Calculated properties

crystal & symmetry & system & functional & remark & result \\
\hline
4H-SiC & P6₃mc, No. 186 & antisite carbon on the silicon sublattice neighboring the carbon self-interstitial, 4H polytype, charge -1, spin 1/2, on the quasi-cubic site of Si, about Cs symmetry, nucleus: Si with 4 C at 1.83 to 1.89 Å, 2.67 Å from the atom with the most spin, mean of 2 alike & DD-PBE0 on HSE06 geometries & - & net spin on the atom (in its Voronoi cell) 0.032 electrons \\
α-Al₂O₃ & R-3c, No. 167 & zirconium atom occupying an aluminum lattice site, charge state q = 0, spin S = 1/2, defect density 1×10²⁰ cm⁻³ & r2SCAN + T-matrix and Boltzmann transport & this method missed its lab check; leaves out scattering by the defect's spin or reorientation & mean phonon-defect scattering rate (2 THz) 2.1 ns⁻¹; mean phonon-defect scattering rate (3 THz) 17 ns⁻¹; mean phonon-defect scattering rate (4 THz) 210 ns⁻¹; mean phonon-defect scattering rate (6 THz) 230 ns⁻¹; mean phonon-defect scattering rate (8 THz) 150 ns⁻¹; mean phonon-defect scattering rate (12 THz) 160 ns⁻¹ \\